Calculated properties

| compound | symmetry | system | functional | result | lab value |
|---|---|---|---|---|---|
| BaLuGaO4 | No. 62 | - | r2SCAN+rVV10 | average volume per atom 16.6 Å³ per atom | - |
| Pd2RhSbTe2 | Pnma | - | r2SCAN | net magnetization 0.00 μ_B/atom | - |
| Ca2ThO3 | No. 194 | - | r2SCAN | average volume per atom 15.1 Å³ per atom | - |
| GaWO4F | No. 15 | - | r2SCAN | net magnetization 0.00 μ_B/atom | - |
| Rh3Sn | No. 221 | (111) face | r2SCAN | surface energy σ 1.41 J/m2 | - |
| UZrC2 | No. 166 | - | r2SCAN | K0 167 GPa | - |
| Li2BeGeS4 | No. 82 | - | r2SCAN | ΔEf -1.09 eV atom⁻¹ | - |
| Tl3InTiGeO10 | No. 11 | - | HSEsol | calculated lowest direct bandgap 2.06 eV; calculated E_gap with SO coupling 2.01 eV; density ρ 8.78 g/cm^3; energy relative to the most stable decomposition products 15 meV per atom | - |
| PdHf15O32 | No. 1 | - | r2SCAN | net magnetization 0.00 μ_B/atom | - |
| PtInSn | P4/nmm | - | r2SCAN | ΔEf -0.54 eV atom⁻¹ | - |
| NiPt2 | No. 164 | - | PBEsol | maximum local moment m_max 0.84 μB; net magnetization 0.38 T; magnitude of the spin polarisation of the Fermi-level density of states 50 %; energy of the lowest non-ferromagnetic order relative to the ferromagnetic state 15 meV per magnetic atom | - |
| ordered LiInTe0.5Se1.5 | No. 6 | - | r2SCAN+rVV10 | ΔEf -0.89 eV atom⁻¹ | - |
| CsRaBiTeO6 | No. 131 | - | r2SCAN | K0 122 GPa | - |
| Er4Mg3Si2 | No. 10 | - | r2SCAN | K0 56 GPa | - |
| KBa7Sc4Nb4O24 | No. 215 | neutral vacant O site (Va(O)), O-rich | r2SCAN | formation energy E_f 0.25 eV | - |
| LiSrGaO3 | No. 9 | - | r2SCAN | shear modulus 28 GPa; Young modulus 73 GPa | - |
| HfZr3TiTcSe12 | P1 | - | r2SCAN+rVV10 | E_exfol 19.5 meV/Å² | - |
| ZnGeN2 | P3m1 | - | HSE06 | net magnetization 0.00 μ_B/atom | - |
| TiO2 | C2/m | - | r2SCAN | hydrogenic acceptor binding energy 3.3 meV; aB* of a hydrogen-like acceptor 23.5 angstrom; static permittivity εs in the screened Coulomb potential of a point charge 97.2 | - |
| MnSb2O4 | P42/mbc | - | r2SCAN+U | average volume per atom 16.5 Å³ per atom | - |
| Sc3RuBr4 | No. 62 | (101) face | r2SCAN | surface energy σ 0.07 J/m2 | - |
| LiAgB2S4 | No. 82 | - | r2SCAN | net magnetization 0.00 μ_B/atom | - |
| Na2S2O7 | No. 2 | - | r2SCAN | density ρ 2.64 g/cm^3; energy relative to the most stable decomposition products -89 meV per atom; crystal binding energy relative to isolated atoms 4.29 eV atom⁻¹ | density 2.658 g/cm³ (298 K) |
| BaIr3O6 | No. 63 | - | r2SCAN | density ρ 8.81 g/cm^3; energy relative to the most stable decomposition products 110 meV per atom; crystal binding energy relative to isolated atoms 5.28 eV atom⁻¹; N(EF) 0.34 per eV per atom | - |
| Ag15GaAl16Se24S8 | No. 1 | no spin | r2SCANh | density ρ 4.66 g/cm^3 | - |
| Li3Sr2AgTe4 | No. 164 | - | r2SCAN+rVV10 | density ρ 4.74 g/cm^3; energy relative to the most stable decomposition products 6 meV per atom; crystal binding energy relative to isolated atoms 3.55 eV atom⁻¹ | - |
| In(IO3)3 | R-3 | no spin | r2SCAN | density ρ 5.33 g/cm^3; crystal binding energy relative to isolated atoms 3.04 eV atom⁻¹ | - |
| ordered Sr0.5Ca0.5O2 | No. 141 | - | r2SCAN+rVV10 | ΔEf -2.13 eV atom⁻¹ | - |
| Bi2O3 | No. 205 | no spin | r2SCAN | ΔEf -1.25 eV atom⁻¹ | Bi2O3 (P21/c): formation enthalpy -577 kJ/mol (298 K) |
| La2Si2O7 | No. 12 | - | r2SCAN+U ΔSCF, scaled to measurement | estimated E_abs (Ce³⁺, lowest 4f→5d) 3.46 eV | - |
| Mo2Re3O2N8H5 | Cm | - | HSE06 | calculated energy gap 0.95 eV | - |
| Cu7NiO4 | No. 166 | - | r2SCAN | maximum local moment m_max 0.64 μB; net magnetization 0.08 T; energy of the lowest non-ferromagnetic order relative to the ferromagnetic state 1 meV per magnetic atom | - |